Ba9Ta2(N3)N9 in P-1 by r2SCAN => electron density of states mass 6.4 m_e, effective density of conduction states at 300 K 4.1e+20 per cm³, distance to the next conduction band 0.00 eV, hole mass 11 m_e, hole density of states mass 7.9 m_e, effective density of valence states at 300 K 5.5e+20 per cm³
SrCu4Al6 in P-6m2 by r2SCAN => interband ε2 (0.5 eV) 110, interband ε2 (0.75 eV) 69, interband ε2 (1 eV) 50, interband ε2 (1.25 eV) 33, interband ε2 (1.5 eV) 33, interband ε2 (2 eV) 27
LaCH in #12 by r2SCAN => resistivity times mean free path along worst axis 46.2 ×10⁻¹⁶ Ω m²
PdZn2 in C2/c by r2SCAN => density 9.38 g/cm³
Y2CoCuC in #123 by r2SCAN => mean interband ε2 from 800 to 2500 nm 23
Mg3FeO4 in #69 by r2SCAN+U => net moment 0.00 μB/atom
Sr5CaO6 in C2/m by r2SCAN => hole mass (at 34° from a) 1.3 m_e, hole mass (at 34° from the normal to the ab plane) 1.6 m_e, hole mass (along b) 1.6 m_e
SrZrSi3O9 in #188 by r2SCAN => elastic constant (C11) 170 GPa, elastic constant (C12) 66.1 GPa, elastic constant (C13) 83.2 GPa, elastic constant (C33) 206 GPa, elastic constant (C44) 50.8 GPa